## rock-salt ZnS (Fm-3m)
GGA-PBEsol results
energy relative to the R3m (form 1) structure: 270.6 meV/atom